{"compound": "sodium antimony disulfide", "space_group": "C2/c", "system": "on the lattice of NaAsS2", "method": "PBEsol", "nearest-neighbor distance averaged over all atoms [Å]": 2.569, "average distance from the Sb site to its 2 nearest neighbors [Å]": 2.492}
{"compound": "BaSrMg₂SiGe", "space_group": "Imm2", "method": "SCAN", "remark": "doubtful: it includes the strain energy of another functional's geometry", "formation enthalpy [eV/atom]": -0.53}
{"compound": "ScInGaN₃", "space_group": "P3m1", "system": "-0.75% uniaxial strain along [0001]", "method": "PBE0", "calculated bandgap [eV]": 3.54}
{"compound": "KRhSe₂", "space_group": "R3m", "system": "+1.5% biaxial strain in the (0001) plane", "method": "rev-vdW-DF2", "E(ε) − E(0) [meV/atom]": 3.968, "mean in-plane normal stress in the tension-positive convention [GPa]": 1.770}
{"compound": "TaHfSi₂P₂", "space_group": "P4mm", "method": "BEEF-vdW", "density of states N(E) averaged over approximately E_F ± 0.2 eV [states/eV per atom]": 0.212}
{"compound": "Hf₃Zr₅S₄", "space_group": "Cm", "method": "optB88-vdW", "remark": "doubtful: it includes the strain energy of another functional's geometry", "formation enthalpy [eV/atom]": -1.17}
{"compound": "Ti2GeSi3", "space_group": "P4/nmm", "method": "r²SCAN", "formation enthalpy [eV/atom]": -0.27}
{"compound": "Ti₅Co", "space_group": "P4/mmm", "method": "r²SCAN+SOC", "density of states N(E) averaged over approximately E_F ± 0.2 eV [states/eV per atom]": 1.116, "maximum local spin moment [μB]": 1.188, "largest absolute orbital contribution to an atom's magnetic moment [μB]": 0.036}
{"compound": "SrYAuSe₃", "space_group": "Cmcm", "method": "PET-OMAD-S (machine-learned potential)", "incompressibility [GPa]": 50}
{"compound": "Sr2TiGeO6", "space_group": "Fm-3m", "method": "MACE-MPA-0 (machine-learned potential)", "remark": "without LO-TO splitting", "ω_max(Γ) [1/cm]": 764}
{"compound": "A15 trichromium silicide", "system": "-3.6% biaxial strain in the (001) plane", "method": "PET-OMat-S (machine-learned potential)", "lowest q = 0 optical phonon frequency ν_opt (minus sign if imaginary) [1/cm]": 211.7}
{"compound": "CaSrSTe", "space_group": "R3m", "method": "HSE06", "calculated bandgap [eV]": 2.32}
{"compound": "ScPdCuGe₂", "space_group": "I4̄m2", "method": "PBEsol", "remark": "without LO-TO splitting", "ω_max(Γ) [1/cm]": 307}
{"compound": "ScAg₂Zn₃", "space_group": "P6/mmm", "method": "PBEsol", "elastic modulus C33 [GPa]": 211.4, "elastic modulus C44 [GPa]": 40.62, "Drude plasma energy ħω_p averaged over directions [eV]": 4.693, "intraband plasma frequency ω_p (E ∥ ab) [eV]": 4.038, "Drude ħω_p (c-axis component) [eV]": 5.784, "direction-averaged ρλ [10⁻¹⁶ Ω m²]": 13.95}
{"compound": "Bi₄As₂Se₃", "space_group": "P3̄m1", "system": "-1% uniaxial strain along [1-100]", "method": "r²SCAN", "calculated bandgap [eV]": 0.67}
{"compound": "scandium oxysulfide", "space_group": "Immm", "method": "MACE-MPA-0 (machine-learned potential)", "incompressibility [GPa]": 96}
{"compound": "pyrochlore scandium disilicate", "space_group": "Fd3̄m", "system": "at 4 GPa", "method": "HSE06", "calculated lowest direct bandgap [eV]": 5.839}
{"compound": "HfNiBi", "space_group": "F4̄3m", "system": "-1.5% biaxial strain in the (110) plane", "method": "SevenNet-0 (machine-learned potential)", "E(ε) − E(0) [meV/atom]": 2.934, "mean in-plane normal stress in the tension-positive convention [GPa]": -1.619}
{"compound": "Ba2ZnCd", "space_group": "Fm-3m", "method": "MS1", "calculated bandgap [eV]": 0.00}
{"compound": "TiCd₂Sn", "space_group": "P4/mmm", "method": "LAK", "density of states N(E) averaged over approximately E_F ± 0.2 eV [states/eV per atom]": 0.462, "mean Fermi velocity ⟨v_F⟩ [10⁵ m/s]": 4.742}
{"compound": "Bi₃InSe₆", "space_group": "R3m", "method": "r²SCAN+D3(BJ)+SOC", "V/N [Å^3/atom]": 27.9}
{"compound": "TaNbCuAl₃", "space_group": "R3m", "system": "+2% uniaxial strain along [1-100], other dimensions held", "method": "PBEsol", "E(ε) − E(0) [meV/atom]": 5.696, "uniaxial tensile stress (negative in compression) [GPa]": 6.032}
{"compound": "SrMg₂S₃", "space_group": "P3̄m1", "method": "DD-PBE0", "calculated bandgap [eV]": 3.76}
{"compound": "MgZn₂Ge₃", "space_group": "Cmmm", "method": "HSE06", "V/N [Å^3/atom]": 17.9}